DFT results

When YCa3(100) surface (space group P4/nmm) (9.4 Å film) is calculated with HSE06 hybrid DFT, the calculated band gap is 0.00 eV. When MoW2Ta3 (space group P3m1) is calculated with DFT (PBEsol) (remark: without LO-TO splitting), the ω_max(Γ) is 230 cm⁻¹. When a sheet of In3GaTeSe3 (space group Pm) (2 layers) is calculated with r²SCAN+D3(BJ) (remark: doubtful), the ionization potential (IP) is 5.39 eV. When a Mg-for-Nb substitution (site 2 of 2) in IrNb (space group Pmma) (1 in 12) is calculated with r²SCAN+SOC, the near-Fermi-level density of states (DOS, window half-width ≈ 0.4 eV) is 0.704 states/eV per atom. When a Bi-for-Al substitution in tetragonal AlPt3 (space group P4/mbm) (1 in 8) is calculated with HSE06 hybrid DFT, the ΔE_sub is 2.90 eV. We ran DFT-LDA on Pb substituting for Y in delafossite YCuO2 (space group R-3m) (1 in 7) and found that its net μ_spin per cell is 0.987 Bohr magnetons and its max. atomic spin moment ms is 0.096 Bohr magnetons. When SnCoIrSc (space group F-43m) is calculated with r2SCAN meta-GGA, the magnetic moment is 0.27 μB per atom. We ran DFT (PBEsol) on a thin film exposing the (110) face of Ru3Ti5 (about 9 Å thick) and found that its near-Fermi-level density of states (DOS, window half-width ≈ 0.2 eV) is 0.740 states/eV per atom. We ran r2SCAN meta-GGA on Al substituting for Zn in Cr4ZnC2P (space group P-6m2) (1 in 4) (remark: doubtful) and found that its near-Fermi-level density of states (DOS, window half-width ≈ 0.4 eV) is 0.629 states/eV per atom, its spin polarization near the Fermi level is 33.94 %, its net μ_spin per cell is 12.83 Bohr magnetons and its max. atomic spin moment ms is 1.965 Bohr magnetons. When ZnRhIrSi(110) surface (space group F-43m) (8.4 Å film) is calculated with HSEsol, the calculated band gap is 0.00 eV. We ran DFT (PBEsol) on GaFeSc4(010) surface (space group C2/c) (11.5 Å film) and found that its specific surface energy is 0.98 J/m². When a Zn-for-Al substitution (next to 2 As and 2 P) in Al4Ga3P2As5 (space group I-4m2) (1 in 8) is calculated with DFT-LDA (remark: doubtful: it includes the strain energy of another functional's geometry), the ΔE_sub is 1.25 eV. We ran HSE06 hybrid DFT on ordered CdSe0.5S0.5 (space group Pmc2_1) and found that its lattice parameter a is 4.259 angstrom, its lattice constant b is 7.378 angstrom, its lattice constant c is 6.938 angstrom, its crystal density is 5.117 g/cc, its mean nearest-neighbor separation is 2.580 angstrom and its mean nearest-neighbour (NN) distance of sulfur for a coordination number of 4 is 2.560 angstrom. We ran HSE06 hybrid DFT on a neutral F monovacancy in IrNa2F6 (space group P-31m) (27-atom cell) and found that its calculated energy gap between occupied and unoccupied states is 0.799 eV, its net μ_spin per cell is 2 Bohr magnetons and its max. atomic spin moment ms is 0.636 Bohr magnetons. When NiCo2Fe2(110) surface (space group I4mm) (3.5 Å film) is calculated with r2SCAN meta-GGA, the work function is 4.43 eV. We ran r2SCAN meta-GGA on Zr2Hf2MgN5 (space group Cm) and found that its formation enthalpy is -1.91 eV per atom. When In substituting for Si in BeAg2SiS4 (space group I-4) (1 in 5) is calculated with mBEEF (remark: doubtful: it includes the strain energy of another functional's geometry), the ΔE_sub is 1.46 eV. We ran r2SCAN meta-GGA on Li substituting for Cu in L12 PdCu3 (space group Pm-3m) (8.33% Li) and found that its near-Fermi-level density of states (DOS, window half-width ≈ 0.4 eV) is 0.302 states/eV per atom. We ran r2SCAN meta-GGA on SnGaAu3 (space group P2_1/m) and found that its smallest interatomic separation is 2.639 angstrom. When WB2(10-11) surface (space group R-3m) (12.3 Å film) is calculated with r²SCAN+SOC, the work function is 4.58 eV. When a neutral Mo-on-Se antisite defect (site 2 of 7) in Mo3TiSe7Te (space group P1) (24-atom cell, from the pure elements) is calculated with r²SCAN+rVV10 (remark: doubtful: the cells may differ in a second way, such as a distortion that only some of them made, so their differences needn't come from the stated change), the defect formation energy is 3.90 eV. We ran OFR2 on Bi3ScO6 (space group R-3) (remark: doubtful: it includes the strain energy of another functional's geometry) and found that its formation enthalpy is -1.81 eV per atom. We ran r²SCAN+SOC on a neutral Mg monovacancy in Ag2Au5Mg (space group C2/m) (32-atom cell, from the pure elements) (remark: doubtful: it includes the strain energy of another functional's geometry) and found that its defect formation energy is 2.04 eV. We ran r2SCAN meta-GGA on Al3CuCo2(110) surface (space group P4/mmm) (4.0 Å film) and found that its mean nearest-neighbor separation is 2.463 angstrom, its distance between the top and bottom atomic planes of the slab is 2.106 angstrom and its smallest interatomic separation is 2.441 angstrom.